Computed values

ωB97M-V/SMD//B3LYP-D4 with no outer waters run on [Ce(C3H2O4)2(H2O)4] (solvent: water), square antiprismatic, singlet, ligand bound by 4 carboxyl O; ligand, in any protonation state: malonate finished: IAO charge on Ce = 1.39 e, mean intrinsic atomic orbital charge per malonate ligand = -1.08 e, mean IAO charge of the aqua ligands = 0.19 e, most positive IAO partial charge among the hydrogen atoms = 0.434 e